Relaxed structures from a DFT study of Pd at the coincidence interface of Ru(0001) with β-Si3N4(0001)

They can include metastable forms and reference structures, such as a clean host or a free molecule. Learned potentials proposed many of the starting structures, and made any amorphous part.

A periodic cell (N96PdRu149Si72), relaxed in r2SCAN with the first 67 atoms held:
318
Lattice="13.5215 0 0 -6.7608 11.71 0 0 0 24.551" pbc="T T T"
Ru 2.24 0.791 0.638
Ru 4.955 5.45 0.638
Ru -3.128 5.488 0.618
Ru -0.438 5.472 0.638
Ru 6.314 7.772 0.618
Ru -3.189 10.163 0.618
Ru 4.944 0.763 0.735
Ru -0.457 0.888 0.662
Ru -1.814 3.144 0.735
Ru 6.22 3.066 0.662
Ru 9.002 3.11 0.68
Ru 7.588 5.405 0.707
Ru -1.715 7.775 0.707
Ru 0.995 7.759 0.662
Ru 3.627 7.806 0.735
Ru -0.434 10.147 0.68
Ru -5.877 10.243 0.707
Ru 4.95 10.166 0.68
Ru 7.614 0.785 0.839
Ru 10.392 0.82 0.839
Ru 3.578 3.05 0.823
Ru 0.849 3.183 0.823
Ru 2.329 5.48 0.823
Ru -4.508 7.808 0.788
Ru 2.273 10.108 0.839
N 11.282 1.07 21.818
N 2.063 1.39 21.819
N 6.953 1.432 21.818
N 4.525 4.998 21.819
N 0.169 5.326 21.819
N 8.827 5.316 21.804
N -2.257 8.893 21.804
N 2.044 9.211 21.818
N 6.948 9.215 21.804
Si 9.543 3.704 21.879
Si -1.563 5.524 21.944
Si 5.563 6.399 21.944
Si 5.194 9.401 21.879
Si -1.219 10.318 21.879
Si -4.003 11.5 21.944
N 4.497 0.027 22.009
Si 5.221 1.648 21.953
Si -1.186 2.462 21.953
N -2.228 3.9 22.009
Si 2.723 7.603 21.953
N 4.488 7.787 22.009
N 9.013 0.001 23.216
Si 10.805 0.17 23.215
Si 7.971 1.469 23.215
N 8.974 2.833 23.203
N 2.252 3.904 23.213
Si 8.375 6.158 23.232
N -4.508 7.808 23.184
Si -2.761 8.08 23.232
Si 7.904 9.185 23.232
Si 1.502 10.075 23.215
N -0.181 10.261 23.203
N 4.724 10.329 23.203
Si 1.597 2.174 23.281
Si 4.079 4.202 23.281
Si 1.082 5.337 23.281
N -0.166 2.264 23.372
N 4.882 2.631 23.372
N -2.109 6.414 23.38
N 6.606 6.427 23.38
N 2.041 6.818 23.372
N -4.501 10.583 23.38
Ru 10.341 3.922 2.736
Ru 4.986 8.602 2.735
Ru -1.804 10.901 2.737
Ru 0.915 1.543 2.778
Ru 3.596 1.509 2.808
Ru 6.29 1.572 2.79
Ru 11.735 1.579 2.788
Ru -0.493 3.94 2.807
Ru 2.254 3.905 2.82
Ru 4.969 3.927 2.779
Ru 7.651 3.891 2.76
Ru -1.826 6.237 2.844
Ru 0.879 6.246 2.78
Ru 9.011 6.203 2.755
Ru 3.659 6.265 2.806
Ru -3.117 8.608 2.758
Ru -0.431 8.588 2.764
Ru 2.26 8.567 2.788
Ru 7.625 8.613 2.755
Ru -4.487 10.917 2.844
Ru 6.301 10.948 2.763
Ru 8.994 1.584 2.864
Ru 6.314 6.27 2.853
Ru 0.895 10.903 2.864
Ru 3.634 10.94 2.863
Ru 2.249 0.779 4.91
Ru 4.961 0.774 4.935
Ru 7.645 0.781 4.934
Ru 10.37 0.796 4.933
Ru 13.067 0.784 4.926
Ru 0.887 3.118 4.924
Ru 3.617 3.115 4.927
Ru 6.309 3.121 4.937
Ru 9.014 3.143 4.924
Ru 11.707 3.123 4.935
Ru -0.454 5.471 4.91
Ru 2.252 5.482 4.928
Ru 4.962 5.464 4.913
Ru 7.664 5.457 4.909
Ru 10.356 5.456 4.923
Ru -4.509 7.808 4.917
Ru -1.801 7.817 4.905
Ru 0.902 7.808 4.928
Ru 3.608 7.815 4.944
Ru 6.302 7.821 4.921
Ru -3.144 10.146 4.921
Ru -0.471 10.142 4.925
Ru 2.262 10.137 4.934
Ru 4.972 10.136 4.923
Ru 7.652 10.15 4.905
Ru 2.252 3.906 7.045
Ru 9.021 6.26 7.04
Ru 7.672 8.582 7.04
Ru 0.901 1.57 7.089
Ru 3.61 1.584 7.095
Ru 6.314 1.589 7.097
Ru 9.022 1.566 7.09
Ru 11.738 1.552 7.088
Ru -0.435 3.893 7.092
Ru 4.952 3.901 7.087
Ru 7.675 3.903 7.062
Ru 10.376 3.889 7.073
Ru 0.906 6.247 7.093
Ru 3.587 6.244 7.088
Ru 6.317 6.244 7.089
Ru -1.801 6.257 7.081
Ru -3.172 8.586 7.053
Ru -0.452 8.601 7.066
Ru 2.237 8.582 7.095
Ru 4.946 8.594 7.072
Ru -4.512 10.931 7.082
Ru -1.793 10.946 7.071
Ru 0.898 10.936 7.087
Ru 3.605 10.927 7.088
Ru 6.304 10.929 7.066
Ru 4.939 5.455 9.145
Ru 7.722 5.463 9.144
Ru 10.352 5.472 9.149
Ru 6.329 7.818 9.134
Ru -0.427 0.751 9.247
Ru 2.252 0.807 9.163
Ru 7.667 0.798 9.213
Ru 10.375 0.771 9.216
Ru 4.962 0.855 9.212
Ru -1.742 3.082 9.208
Ru 9.018 3.117 9.208
Ru -0.434 5.46 9.165
Ru 0.857 7.806 9.247
Ru 3.546 7.769 9.217
Ru 9.005 7.802 9.238
Ru -1.825 7.868 9.151
Ru -3.153 10.138 9.15
Ru 2.24 10.148 9.215
Ru 7.625 10.102 9.15
Ru -0.443 10.16 9.211
Ru 4.949 10.154 9.207
Ru 0.899 3.091 9.261
Ru 3.635 3.143 9.261
Ru 6.324 3.177 9.256
Ru 2.225 5.485 9.26
Ru -1.856 6.29 11.115
Ru -4.519 10.872 11.113
Ru 10.507 3.909 11.22
Pd 6.386 6.273 11.239
Ru 4.898 8.491 11.221
Ru -1.876 11.041 11.221
Ru 11.726 1.423 11.286
Ru 9.037 1.532 11.258
Ru 6.429 1.642 11.287
Ru 2.249 3.905 11.255
Ru 7.728 3.968 11.329
Ru 9.083 6.19 11.322
Ru -3.116 8.644 11.312
Ru -0.548 8.574 11.325
Ru 7.631 8.64 11.305
Ru 2.124 8.657 11.285
Ru 3.563 10.92 11.262
Ru 6.382 10.867 11.321
Ru 0.938 10.988 11.265
Ru 0.977 1.51 11.358
Ru 3.581 1.678 11.377
Ru -0.343 3.898 11.385
Ru 4.953 3.967 11.363
Ru 0.835 6.217 11.355
Ru 3.514 6.178 11.375
N 2.103 1.394 13.225
N 4.508 5.028 13.228
N 0.154 5.293 13.222
N 8.675 5.287 13.223
N -2.15 8.77 13.227
N 7.002 9.366 13.236
N 11.317 1.212 13.325
N 6.817 1.379 13.324
Si 5.109 1.552 13.332
Si -1.208 2.61 13.329
Si 9.38 3.72 13.311
Si -1.58 5.589 13.282
Si 5.594 6.389 13.319
Si 2.85 7.554 13.328
N 2.152 9.12 13.322
Si 5.297 9.534 13.313
Si -1.153 10.167 13.311
Si -4.05 11.454 13.282
N 11.142 3.976 13.357
N 4.623 7.881 13.365
N -2.254 11.566 13.357
N 2.256 3.905 14.524
N 9.016 0.002 14.552
Si 10.767 0.257 14.626
Si 7.918 1.389 14.627
Si 1.57 2.296 14.621
Si 3.991 4.114 14.624
Si 1.202 5.301 14.62
Si 8.284 6.206 14.637
N -4.506 7.808 14.578
Si -2.751 7.972 14.639
Si 7.995 9.246 14.643
Si 1.599 10.069 14.627
N -0.174 2.521 14.726
N 4.67 2.493 14.727
N 8.934 2.83 14.709
N -2.042 6.391 14.745
N 6.557 6.383 14.746
N 2.265 6.702 14.726
N -0.157 10.228 14.708
N 4.743 10.364 14.709
N -4.512 10.65 14.745
N 4.518 0.003 16.112
N 11.27 1.057 16.115
N 2.023 1.432 16.099
N 6.973 1.425 16.115
Si 5.223 1.623 16.145
Si -1.205 2.474 16.143
Si 9.498 3.711 16.118
N 11.264 3.894 16.111
N 4.513 4.941 16.101
N 0.228 5.34 16.099
N 8.781 5.33 16.09
Si -1.534 5.509 16.144
Si 2.743 7.616 16.144
N 4.501 7.815 16.113
N -2.244 8.846 16.091
N 2.041 9.231 16.115
N 6.985 9.247 16.094
Si 5.226 9.437 16.119
Si -1.202 10.275 16.118
Si -4.003 11.532 16.144
Si 5.537 6.383 16.152
N 9.015 0.001 17.53
Si 10.772 0.195 17.539
Si 7.968 1.426 17.539
Si 1.539 2.288 17.539
N 2.254 3.905 17.523
Si 4.01 4.093 17.541
Si 1.211 5.331 17.539
Si 8.299 6.193 17.529
N -4.506 7.808 17.519
Si -2.748 7.994 17.529
Si 7.975 9.237 17.53
Si 1.543 10.093 17.539
N -0.22 2.46 17.582
N 4.741 2.485 17.583
N 8.996 2.868 17.555
N -2.015 6.381 17.578
N 6.535 6.363 17.58
N 2.239 6.769 17.582
N -0.219 10.262 17.555
N 4.744 10.293 17.555
N -4.518 10.679 17.578
N 4.505 0.003 19.029
N 11.287 1.036 18.982
N 2.017 1.423 18.983
N 6.981 1.452 18.982
Si 5.221 1.621 19.027
Si -1.208 2.477 19.027
Si 9.513 3.715 18.99
N -2.251 3.905 19.029
N 4.521 4.941 18.984
N 0.222 5.35 18.983
N 8.777 5.326 18.968
Si -1.538 5.521 19.023
Si 5.548 6.38 19.025
Si 2.747 7.616 19.027
N 4.506 7.805 19.029
N -2.239 8.842 18.967
N 2.014 9.225 18.982
N 6.984 9.255 18.968
Si 5.221 9.422 18.99
Si -1.213 10.286 18.989
Si -4.011 11.524 19.023
N 9.014 0.001 20.439
Si 10.776 0.182 20.408
Si 7.976 1.437 20.408
Si 1.538 2.287 20.419
N 9.018 2.867 20.42
N 2.253 3.905 20.442
Si 4.011 4.094 20.419
Si 1.209 5.332 20.419
Si 8.297 6.196 20.397
N -4.508 7.808 20.417
Si -2.753 7.993 20.397
Si 7.975 9.235 20.398
Si 1.528 10.094 20.408
N -0.231 10.281 20.42
N 4.733 10.274 20.42
N -0.217 2.463 20.471
N 4.736 2.487 20.471
N -2.03 6.382 20.466
N 6.541 6.374 20.467
N 2.24 6.763 20.471
N -4.512 10.667 20.467

A periodic cell (N96PdRu149Si72), relaxed in r2SCAN with the first 67 atoms held:
318
Lattice="13.5215 0 0 -6.7608 11.71 0 0 0 24.551" pbc="T T T"
Ru 2.24 0.791 0.638
Ru 4.955 5.45 0.638
Ru -3.128 5.488 0.618
Ru -0.438 5.472 0.638
Ru 6.314 7.772 0.618
Ru -3.189 10.163 0.618
Ru 4.944 0.763 0.735
Ru -0.457 0.888 0.662
Ru -1.814 3.144 0.735
Ru 6.22 3.066 0.662
Ru 9.002 3.11 0.68
Ru 7.588 5.405 0.707
Ru -1.715 7.775 0.707
Ru 0.995 7.759 0.662
Ru 3.627 7.806 0.735
Ru -0.434 10.147 0.68
Ru -5.877 10.243 0.707
Ru 4.95 10.166 0.68
Ru 7.614 0.785 0.839
Ru 10.392 0.82 0.839
Ru 3.578 3.05 0.823
Ru 0.849 3.183 0.823
Ru 2.329 5.48 0.823
Ru -4.508 7.808 0.788
Ru 2.273 10.108 0.839
N 11.282 1.07 21.818
N 2.063 1.39 21.819
N 6.953 1.432 21.818
N 4.525 4.998 21.819
N 0.169 5.326 21.819
N 8.827 5.316 21.804
N -2.257 8.893 21.804
N 2.044 9.211 21.818
N 6.948 9.215 21.804
Si 9.543 3.704 21.879
Si -1.563 5.524 21.944
Si 5.563 6.399 21.944
Si 5.194 9.401 21.879
Si -1.219 10.318 21.879
Si -4.003 11.5 21.944
N 4.497 0.027 22.009
Si 5.221 1.648 21.953
Si -1.186 2.462 21.953
N -2.228 3.9 22.009
Si 2.723 7.603 21.953
N 4.488 7.787 22.009
N 9.013 0.001 23.216
Si 10.805 0.17 23.215
Si 7.971 1.469 23.215
N 8.974 2.833 23.203
N 2.252 3.904 23.213
Si 8.375 6.158 23.232
N -4.508 7.808 23.184
Si -2.761 8.08 23.232
Si 7.904 9.185 23.232
Si 1.502 10.075 23.215
N -0.181 10.261 23.203
N 4.724 10.329 23.203
Si 1.597 2.174 23.281
Si 4.079 4.202 23.281
Si 1.082 5.337 23.281
N -0.166 2.264 23.372
N 4.882 2.631 23.372
N -2.109 6.414 23.38
N 6.606 6.427 23.38
N 2.041 6.818 23.372
N -4.501 10.583 23.38
Ru 10.341 3.92 2.736
Ru 4.985 8.601 2.736
Ru -1.804 10.899 2.736
Ru 0.917 1.54 2.774
Ru 3.596 1.507 2.806
Ru 6.29 1.569 2.787
Ru 11.735 1.576 2.785
Ru -0.492 3.939 2.813
Ru 2.254 3.905 2.82
Ru 4.968 3.925 2.78
Ru 7.65 3.89 2.764
Ru -1.826 6.235 2.841
Ru 0.878 6.244 2.778
Ru 9.013 6.201 2.757
Ru 3.655 6.263 2.81
Ru 6.312 6.269 2.843
Ru -3.116 8.608 2.757
Ru -0.432 8.587 2.763
Ru 2.258 8.566 2.787
Ru 7.624 8.611 2.757
Ru -4.487 10.916 2.843
Ru 6.3 10.947 2.764
Ru 8.993 1.581 2.863
Ru 0.895 10.901 2.862
Ru 3.634 10.938 2.863
Ru 2.248 0.774 4.909
Ru 4.96 0.769 4.934
Ru 7.645 0.777 4.932
Ru 10.367 0.79 4.932
Ru 13.067 0.778 4.932
Ru 0.886 3.114 4.921
Ru 3.616 3.114 4.926
Ru 6.308 3.118 4.926
Ru 9.012 3.141 4.923
Ru 11.705 3.12 4.933
Ru -0.455 5.469 4.911
Ru 2.251 5.476 4.934
Ru 4.961 5.462 4.912
Ru 7.665 5.454 4.905
Ru 10.355 5.452 4.925
Ru -1.802 7.814 4.902
Ru 0.902 7.804 4.926
Ru 3.607 7.813 4.936
Ru 6.303 7.816 4.922
Ru 9.012 7.804 4.905
Ru -3.144 10.144 4.92
Ru -0.472 10.139 4.923
Ru 2.26 10.133 4.932
Ru 4.973 10.133 4.924
Ru 7.649 10.146 4.904
Ru 2.255 3.901 7.044
Ru 9.019 6.258 7.048
Ru -3.171 8.58 7.046
Ru 7.672 8.572 7.045
Ru 11.733 1.537 7.077
Ru 0.903 1.556 7.075
Ru 3.612 1.579 7.096
Ru 6.314 1.58 7.09
Ru 9.018 1.557 7.088
Ru -0.436 3.892 7.091
Ru 4.953 3.897 7.091
Ru 7.67 3.897 7.068
Ru 10.369 3.883 7.073
Ru 0.906 6.244 7.089
Ru 3.584 6.234 7.098
Ru 6.315 6.237 7.082
Ru -1.803 6.255 7.079
Ru -0.454 8.595 7.065
Ru 2.234 8.575 7.091
Ru 4.941 8.584 7.072
Ru -4.514 10.924 7.08
Ru -1.796 10.941 7.068
Ru 0.898 10.93 7.084
Ru 3.604 10.92 7.088
Ru 6.302 10.921 7.071
Ru 10.352 5.465 9.148
Ru -1.83 7.869 9.147
Ru 13.087 0.744 9.25
Ru 2.251 0.796 9.157
Ru 4.966 0.846 9.211
Ru 7.663 0.785 9.214
Ru 10.374 0.76 9.213
Ru -1.754 3.074 9.162
Ru 0.908 3.086 9.212
Ru 9.01 3.103 9.205
Ru 6.326 3.158 9.249
Ru 4.934 5.446 9.164
Ru -0.429 5.454 9.157
Ru 7.727 5.452 9.154
Ru 0.856 7.796 9.243
Ru 3.537 7.769 9.211
Ru 6.319 7.809 9.151
Ru 9.011 7.802 9.231
Ru -3.157 10.129 9.151
Ru 2.239 10.134 9.217
Ru 4.946 10.146 9.211
Ru 7.622 10.091 9.152
Ru -0.445 10.155 9.207
Ru 3.635 3.135 9.262
Ru 2.208 5.479 9.282
Ru -1.855 6.294 11.112
Ru 6.363 6.257 11.113
Ru -4.521 10.885 11.11
Ru 10.492 3.901 11.209
Ru 4.9 8.464 11.22
Ru -1.87 11.029 11.219
Ru 11.717 1.401 11.303
Ru 0.989 1.466 11.345
Ru 9.039 1.497 11.263
Ru 6.434 1.634 11.287
Ru 2.272 3.889 11.26
Ru 7.707 3.989 11.322
Ru 9.044 6.19 11.312
Ru -3.117 8.621 11.308
Ru -0.553 8.569 11.324
Ru 2.118 8.627 11.289
Ru 7.599 8.584 11.31
Ru 6.38 10.842 11.329
Ru 3.551 10.928 11.265
Ru 0.937 10.969 11.262
Ru 3.566 1.648 11.376
Pd -0.364 3.831 11.418
Ru 4.963 3.984 11.351
Ru 0.829 6.236 11.399
Ru 3.546 6.151 11.392
N 2.107 1.402 13.221
N 4.507 5.035 13.221
N 8.677 5.295 13.228
N -2.152 8.766 13.229
N 7.006 9.377 13.223
N 11.289 1.209 13.336
N 6.821 1.392 13.323
Si 5.112 1.555 13.329
Si -1.236 2.592 13.34
Si 9.397 3.738 13.31
N 11.165 3.989 13.35
N 0.183 5.457 13.278
Si -1.553 5.612 13.289
Si 5.634 6.387 13.284
Si 2.876 7.563 13.342
N 2.154 9.12 13.325
Si 5.297 9.542 13.31
Si -1.156 10.163 13.314
Si -4.047 11.459 13.281
N 4.642 7.888 13.359
N -2.251 11.568 13.357
N 2.247 3.925 14.524
N 9.009 0.003 14.561
Si 10.758 0.252 14.639
Si 7.922 1.399 14.627
Si 1.569 2.312 14.616
Si 3.986 4.125 14.62
Si 1.218 5.349 14.647
Si 8.283 6.212 14.641
N -4.509 7.816 14.579
Si -2.755 7.975 14.644
Si 7.997 9.254 14.638
Si 1.597 10.068 14.631
N -0.179 2.526 14.716
N 4.666 2.5 14.722
N 8.945 2.838 14.704
N 6.559 6.385 14.746
N 2.311 6.716 14.749
N -0.159 10.227 14.71
N 4.746 10.368 14.712
N -4.512 10.659 14.743
N -2.06 6.392 14.754
N 4.519 0.01 16.11
N 11.27 1.061 16.119
N 2.022 1.443 16.094
N 6.974 1.436 16.113
Si 5.223 1.632 16.141
Si -1.205 2.48 16.143
Si 9.502 3.718 16.118
N 11.268 3.9 16.113
N 4.515 4.945 16.099
N 8.783 5.334 16.093
N 0.231 5.359 16.113
Si -1.533 5.517 16.148
Si 5.543 6.387 16.147
N 4.516 7.826 16.124
N -2.246 8.852 16.094
N 2.046 9.238 16.121
N 6.99 9.258 16.09
Si 5.234 9.444 16.122
Si -1.203 10.28 16.12
Si -4.003 11.542 16.142
Si 2.763 7.629 16.159
N 9.015 0.007 17.534
Si 10.773 0.2 17.543
Si 7.969 1.433 17.539
Si 1.541 2.296 17.538
N 2.256 3.912 17.525
Si 4.013 4.099 17.539
Si 1.215 5.34 17.549
Si 8.299 6.196 17.531
N -4.506 7.812 17.52
Si -2.749 7.998 17.531
Si 7.977 9.243 17.528
Si 1.544 10.099 17.543
N -0.218 2.465 17.581
N 4.741 2.489 17.581
N 8.999 2.872 17.554
N -2.016 6.386 17.583
N 6.537 6.365 17.581
N 2.247 6.775 17.59
N -0.219 10.268 17.556
N 4.748 10.3 17.557
N -4.517 10.686 17.576
N 4.505 0.007 19.029
N 11.288 1.041 18.984
N 2.018 1.428 18.982
N 6.981 1.456 18.981
Si 5.221 1.624 19.026
Si -1.206 2.48 19.027
Si 9.514 3.719 18.99
N -2.249 3.909 19.03
N 4.522 4.944 18.985
N 8.778 5.329 18.969
N 0.224 5.355 18.989
Si -1.537 5.524 19.025
Si 5.55 6.383 19.024
Si 2.751 7.621 19.033
N 4.509 7.809 19.034
N -2.239 8.846 18.969
N 2.015 9.23 18.984
N 6.986 9.259 18.966
Si 5.223 9.426 18.991
Si -1.213 10.29 18.99
Si -4.011 11.528 19.022
N 9.014 0.003 20.441
Si 10.777 0.183 20.409
Si 7.976 1.44 20.408
Si 1.539 2.289 20.419
N 9.018 2.869 20.419
N 2.254 3.906 20.443
Si 4.012 4.096 20.418
Si 1.21 5.333 20.421
Si 8.297 6.197 20.398
N -4.508 7.81 20.418
Si -2.753 7.995 20.397
Si 7.976 9.237 20.397
Si 1.528 10.097 20.41
N -0.231 10.284 20.421
N 4.734 10.277 20.421
N -0.216 2.465 20.471
N 4.736 2.488 20.471
N -2.03 6.384 20.468
N 6.541 6.376 20.468
N 2.241 6.765 20.473
N -4.512 10.669 20.465

A periodic cell (N96PdRu149Si72), relaxed in r2SCAN with the first 67 atoms held:
318
Lattice="13.5215 0 0 -6.7608 11.71 0 0 0 24.551" pbc="T T T"
Ru 2.24 0.791 0.638
Ru 4.955 5.45 0.638
Ru -3.128 5.488 0.618
Ru -0.438 5.472 0.638
Ru 6.314 7.772 0.618
Ru -3.189 10.163 0.618
Ru 4.944 0.763 0.735
Ru -0.457 0.888 0.662
Ru -1.814 3.144 0.735
Ru 6.22 3.066 0.662
Ru 9.002 3.11 0.68
Ru 7.588 5.405 0.707
Ru -1.715 7.775 0.707
Ru 0.995 7.759 0.662
Ru 3.627 7.806 0.735
Ru -0.434 10.147 0.68
Ru -5.877 10.243 0.707
Ru 4.95 10.166 0.68
Ru 7.614 0.785 0.839
Ru 10.392 0.82 0.839
Ru 3.578 3.05 0.823
Ru 0.849 3.183 0.823
Ru 2.329 5.48 0.823
Ru -4.508 7.808 0.788
Ru 2.273 10.108 0.839
N 11.282 1.07 21.818
N 2.063 1.39 21.819
N 6.953 1.432 21.818
N 4.525 4.998 21.819
N 0.169 5.326 21.819
N 8.827 5.316 21.804
N -2.257 8.893 21.804
N 2.044 9.211 21.818
N 6.948 9.215 21.804
Si 9.543 3.704 21.879
Si -1.563 5.524 21.944
Si 5.563 6.399 21.944
Si 5.194 9.401 21.879
Si -1.219 10.318 21.879
Si -4.003 11.5 21.944
N 4.497 0.027 22.009
Si 5.221 1.648 21.953
Si -1.186 2.462 21.953
N -2.228 3.9 22.009
Si 2.723 7.603 21.953
N 4.488 7.787 22.009
N 9.013 0.001 23.216
Si 10.805 0.17 23.215
Si 7.971 1.469 23.215
N 8.974 2.833 23.203
N 2.252 3.904 23.213
Si 8.375 6.158 23.232
N -4.508 7.808 23.184
Si -2.761 8.08 23.232
Si 7.904 9.185 23.232
Si 1.502 10.075 23.215
N -0.181 10.261 23.203
N 4.724 10.329 23.203
Si 1.597 2.174 23.281
Si 4.079 4.202 23.281
Si 1.082 5.337 23.281
N -0.166 2.264 23.372
N 4.882 2.631 23.372
N -2.109 6.414 23.38
N 6.606 6.427 23.38
N 2.041 6.818 23.372
N -4.501 10.583 23.38
Ru 10.342 3.922 2.736
Ru 4.988 8.604 2.737
Ru -1.803 10.902 2.737
Ru 0.915 1.544 2.779
Ru 3.597 1.511 2.807
Ru 6.291 1.571 2.789
Ru 11.736 1.581 2.789
Ru -0.492 3.942 2.808
Ru 2.254 3.907 2.819
Ru 4.969 3.929 2.779
Ru 7.652 3.891 2.761
Ru -1.826 6.238 2.845
Ru 0.878 6.248 2.78
Ru 9.012 6.206 2.766
Ru 3.658 6.267 2.809
Ru 6.315 6.274 2.841
Ru -3.115 8.61 2.756
Ru -0.432 8.588 2.765
Ru 2.259 8.57 2.786
Ru 7.627 8.615 2.756
Ru -4.486 10.919 2.845
Ru 6.301 10.949 2.763
Ru 8.995 1.587 2.866
Ru 0.896 10.905 2.864
Ru 3.634 10.943 2.863
Ru -0.453 0.789 4.927
Ru 2.251 0.782 4.91
Ru 4.963 0.776 4.935
Ru 7.648 0.784 4.936
Ru 10.371 0.799 4.933
Ru 0.889 3.121 4.925
Ru 3.617 3.12 4.926
Ru 6.309 3.123 4.925
Ru 9.015 3.147 4.935
Ru 11.709 3.126 4.935
Ru -0.452 5.474 4.91
Ru 2.254 5.482 4.926
Ru 4.962 5.468 4.911
Ru 7.665 5.462 4.905
Ru 10.357 5.46 4.922
Ru -4.507 7.813 4.909
Ru -1.8 7.821 4.915
Ru 0.903 7.811 4.927
Ru 3.61 7.821 4.934
Ru 6.304 7.824 4.93
Ru -0.469 10.145 4.926
Ru 2.262 10.141 4.934
Ru 4.974 10.139 4.924
Ru -3.141 10.151 4.92
Ru 7.651 10.153 4.906
Ru 2.257 3.913 7.044
Ru -3.169 8.596 7.041
Ru 7.678 8.587 7.045
Ru 0.903 1.575 7.091
Ru 3.614 1.59 7.092
Ru 6.318 1.594 7.092
Ru 9.023 1.575 7.097
Ru 11.74 1.562 7.094
Ru -0.433 3.895 7.1
Ru 4.955 3.907 7.09
Ru 7.671 3.909 7.059
Ru 10.38 3.895 7.06
Ru 3.59 6.247 7.091
Ru -1.794 6.259 7.081
Ru 0.911 6.254 7.09
Ru 6.315 6.252 7.076
Ru 9.021 6.271 7.052
Ru -0.45 8.603 7.072
Ru 2.238 8.591 7.088
Ru 4.945 8.596 7.077
Ru -4.51 10.936 7.083
Ru 0.901 10.943 7.088
Ru 3.606 10.934 7.087
Ru 6.307 10.933 7.065
Ru -1.79 10.952 7.073
Ru 7.726 5.453 9.124
Ru 10.348 5.475 9.133
Ru -3.148 10.146 9.149
Ru -0.426 0.758 9.248
Ru 2.254 0.816 9.157
Ru 7.668 0.807 9.218
Ru 10.381 0.779 9.21
Ru 4.972 0.864 9.214
Ru -1.745 3.097 9.215
Ru 9.016 3.139 9.227
Ru 6.335 3.175 9.246
Ru -0.415 5.461 9.16
Ru 4.938 5.457 9.156
Ru -4.504 7.808 9.243
Ru 0.866 7.815 9.246
Ru 3.542 7.787 9.21
Ru 6.327 7.82 9.15
Ru -1.831 7.872 9.155
Ru 7.624 10.109 9.153
Ru -0.44 10.165 9.211
Ru 2.243 10.156 9.219
Ru 4.948 10.163 9.206
Ru 0.908 3.097 9.264
Ru 3.636 3.145 9.263
Ru 2.229 5.493 9.264
Ru -1.81 6.274 11.103
Ru 6.353 6.26 11.104
Ru -4.512 10.896 11.107
Ru 10.506 3.919 11.227
Ru 4.901 8.487 11.22
Ru -1.87 11.046 11.22
Ru 11.723 1.449 11.28
Ru 9.051 1.524 11.266
Ru 6.449 1.67 11.291
Ru 2.262 3.915 11.26
Ru -0.541 8.568 11.325
Ru 7.59 8.632 11.303
Ru -3.104 8.681 11.307
Ru 2.132 8.669 11.288
Ru 3.557 10.947 11.264
Ru 6.386 10.869 11.318
Ru 0.94 10.997 11.267
Ru 0.974 1.515 11.359
Ru 3.566 1.66 11.382
Ru -0.334 3.902 11.39
Ru 4.969 3.99 11.355
Ru 7.708 3.99 11.362
Ru 0.819 6.229 11.355
Ru 3.566 6.17 11.373
Pd 9.043 6.289 11.474
N 2.105 1.382 13.225
N 4.516 5.021 13.223
N 0.156 5.285 13.22
N -2.162 8.766 13.225
N 7.005 9.362 13.229
N 11.306 1.21 13.322
N 6.823 1.379 13.327
Si 5.114 1.542 13.329
Si -1.205 2.599 13.333
Si 9.387 3.671 13.326
N 8.603 5.187 13.273
Si -1.58 5.579 13.278
Si 5.635 6.377 13.282
Si 2.866 7.542 13.326
N 2.153 9.102 13.325
Si 5.298 9.527 13.313
Si -1.154 10.156 13.309
Si -4.046 11.441 13.285
N 11.146 3.966 13.361
N 4.635 7.873 13.356
N -2.25 11.558 13.358
N 2.257 3.896 14.52
Si 10.765 0.249 14.626
Si 7.919 1.37 14.637
Si 1.573 2.287 14.621
Si 3.994 4.108 14.619
Si 1.205 5.293 14.618
Si 8.27 6.171 14.647
N 9.009 7.779 14.57
Si -2.759 7.959 14.636
Si 7.996 9.226 14.64
Si 1.598 10.052 14.627
N 2.254 11.693 14.552
N -0.172 2.509 14.727
N 4.671 2.484 14.725
N 8.955 2.79 14.731
N -2.045 6.381 14.741
N 2.272 6.691 14.723
N -0.158 10.216 14.707
N 4.745 10.359 14.708
N -4.51 10.632 14.745
N 6.552 6.382 14.75
N 11.271 1.048 16.115
N 2.024 1.422 16.098
N 6.97 1.412 16.12
Si 5.221 1.615 16.144
Si -1.204 2.465 16.144
Si 9.501 3.696 16.128
N 11.266 3.885 16.114
N 4.511 4.934 16.098
N 0.228 5.334 16.096
N 8.779 5.311 16.103
Si -1.534 5.501 16.142
Si 5.534 6.377 16.146
Si 2.744 7.607 16.142
N 4.498 7.81 16.112
N -2.249 8.836 16.087
N 2.038 9.22 16.116
N 6.984 9.238 16.092
Si 5.225 9.43 16.118
Si -1.204 10.264 16.116
Si -4.004 11.521 16.144
N -2.244 11.703 16.111
Si 10.772 0.188 17.539
Si 7.967 1.417 17.543
Si 1.539 2.281 17.538
N 2.253 3.897 17.521
Si 4.01 4.087 17.538
Si 1.211 5.325 17.538
Si 8.295 6.183 17.532
N 9.013 7.799 17.518
Si -2.751 7.986 17.527
Si 7.973 9.229 17.529
Si 1.541 10.084 17.538
N 2.253 11.703 17.53
N -0.219 2.453 17.582
N 4.74 2.478 17.581
N 8.997 2.856 17.564
N -2.015 6.375 17.576
N 6.532 6.357 17.579
N 2.239 6.761 17.582
N -0.222 10.254 17.553
N 4.745 10.287 17.554
N -4.519 10.672 17.579
N 11.287 1.032 18.981
N 2.017 1.419 18.984
N 6.98 1.446 18.984
Si 5.219 1.616 19.027
Si -1.208 2.472 19.026
Si 9.512 3.711 18.994
N -2.252 3.901 19.03
N 4.519 4.936 18.982
N 0.222 5.345 18.982
N 8.775 5.321 18.972
Si -1.538 5.516 19.022
Si 5.547 6.375 19.023
Si 2.746 7.611 19.026
N 4.505 7.801 19.03
N -2.241 8.838 18.965
N 2.012 9.22 18.982
N 6.983 9.25 18.968
Si 5.22 9.417 18.99
Si -1.214 10.281 18.988
Si -4.012 11.519 19.023
N -2.257 11.708 19.029
Si 10.776 0.179 20.408
Si 7.976 1.435 20.41
Si 1.538 2.284 20.418
N 9.018 2.864 20.423
N 2.252 3.902 20.441
Si 4.01 4.093 20.418
Si 1.208 5.33 20.418
Si 8.296 6.194 20.398
N -4.508 7.806 20.418
Si -2.753 7.991 20.397
Si 7.975 9.233 20.398
Si 1.527 10.091 20.407
N -0.232 10.279 20.419
N 4.733 10.272 20.419
N 2.253 11.708 20.44
N -0.217 2.461 20.471
N 4.735 2.485 20.47
N -2.03 6.381 20.466
N 6.539 6.373 20.467
N 2.239 6.761 20.471
N -4.513 10.665 20.468
